Simulation summary

Task: estimate the DFT-LDA result for the (100) surface of TiMoC (space group I-4m2) (6.3 Å film).
Answer: calculated band gap Eg 0.00 eV

Task: estimate the GGA-PBEsol result for the GaO3Sc (001) surface (space group #62) (thickness t = 10.0 Å).
Answer: calculated band gap Eg 2.87 eV

Q: What does HSE06@PBE give for the (11-20) surface of NaYAsBr (space group R3m) (8.2 Å film)?
A: The calculated band gap Eg is 2.36 eV.

Task: estimate the HSE06@PBE result for YGaAlN3 (space group Cm).
Answer: calculated band gap Eg 3.63 eV

Q: What does rSCAN give for the AlGaNP (11-20) surface (space group #156) (thickness t = 7.1 Å)?
A: The calculated band gap Eg is 1.35 eV.

Q: What does r2SCAN meta-GGA give for the (010) surface of WMo4C5 (space group Amm2) (7.2 Å film)?
A: The calculated band gap Eg is 0.00 eV.

Q: What does r2SCAN meta-GGA give for the Cd3SeTe2 (010) surface (space group #44) (thickness t = 20.2 Å)?
A: The calculated band gap Eg is 1.32 eV.

As measured, bulk GaN (zincblende, F-43m) has a band gap of 3.3 eV (0 K, direct).
Q: What does HSE06@PBE give for the (110) surface of zinc-blende GaN (space group F-43m) (7.9 Å film)?
A: The calculated band gap Eg is 2.76 eV.